Task: estimate the DFT-r2SCAN result for the C_N-C_Si complex in beta-Si3N4 (P63/m, hexagonal) (charge 0, Cs symmetry, local vibrational mode: the 3rd highest of 3, in a phonon gap) (remark: may lie within the host's longitudinal optical band).
Answer: lower of the kinetic energy distribution (KED) fractions for the 2 silicon atoms 1.86 Å from the defect's carbon 0.04 and tilt of the mode eigenvector away from the c axis at the defect C closest to N 71 deg

Q: What does transition-state theory on HSE06-D3(BJ)//r2SCAN+rVV10 give for the ligand transfer F* + Si(CH3)4 → CH3* + SiF(CH3)3, which hands CH3 to a top Hf atom (originally bonded to 5 F and 3 O) on surface-fluorinated monoclinic HfO2(-111) (F coverage: 18.3 atoms/nm²) (periodic surface cell, 1.31 nm² in area) (remark: r2SCAN+rVV10 missed its lab check on barriers; a higher saddle may lie on the way; other bonds change too; the products lie above the transition state; the starting site has a lower form; the surface is metastable, as it has a lower form)?
A: The log10 of the rate per empty site in s⁻¹ for gas-phase reactant at 1 Torr crossing the barrier at 150 °C is -13.5, the log10 of the rate per empty site in s⁻¹ for gas-phase reactant at 1 Torr crossing the barrier at 250 °C is -10.8, the log10 of the rate per empty site in s⁻¹ for gas-phase reactant at 1 Torr crossing the barrier at 350 °C is -9.0, the lg(k/s⁻¹) at 150 °C, reactant already adsorbed is -7.8, the lg(k/s⁻¹) at 250 °C, reactant already adsorbed is -4.2 and the lg(k/s⁻¹) at 350 °C, reactant already adsorbed is -1.8.

Task: estimate the scalar-relativistic r2SCAN result for an isolated pair of neutral Ca and Sc atoms (lowest electronic state found, positive if the Sc end is positive).
Answer: μ(R = 0.5 Å) 0.25 D, μ(R = 0.6 Å) 0.04 D, μ(R = 0.7 Å) 0.32 D, μ(R = 0.8 Å) 0.35 D, μ(R = 0.9 Å) 0.27 D and μ(R = 1 Å) 0.13 D

Task: estimate the DFT-HSE06 result for Pd5InP (P4/mmm, tetragonal) (crystal structure from r2SCAN).
Answer: ⟨vF⟩ 8.32 ×10⁵ m/s